Calculated properties

Q: What does r2SCAN give for H_i defect in amorphous In-Ga-Zn oxide, cation ratio In:Ga:Zn = 10:1:1 (q = +1, hydroxyl site: O coordinated by In (2.16 Å), In (2.29 Å), In (2.46 Å), next O 2.58 Å away from H) (remark: a learned potential made the glass; this method's wavenumbers just missed their lab check)?
A: The harmonic O-H stretch wavenumber is 3664 cm-1, the O-H bond length is 0.972 Å and the Bader charge of H is 0.60 e.

Task: estimate the PBEsol result for PtGe2 (Pnnm) (r2SCAN cell and atomic positions, with b > a > c).
Answer: ballistic conductance per area (across the (111) plane) 0.447 ×10¹⁵ S/m²

Q: What does ωB97M-V/SMD//B3LYP-D4 give for the sixth intermediate in the aqueous cleavage of the Si-N bond of Si(NH2)2(OH)-NHSiH3 (a cluster model of silicon nitride) by acetic acid (3 further explicit waters, etchant at 1 mol/L, associative path; at this point: adduct)?
A: The Si-N Wiberg bond order (bond to the leaving group) is 0.39, the intrinsic atomic orbital charge on the central Si is 1.74 e and the intrinsic atomic orbital charge on the leaving N is -0.92 e.

Task: estimate the HSE06-D3(BJ)//r2SCAN+rVV10 result for the reaction RuO4 → RuO4 (which only trades O with the surface, and is left with no bond to it) on model native oxide of Mo: a-MoO3, 4.1 OH nm⁻² (1.46 nm² surface unit cell) (remark: not checked against measurements; a product has no bond to the surface, and might desorb; one patch of a glass that a learned potential made).
Answer: reaction energy (from the separated reactants to the adsorbed products) -0.41 eV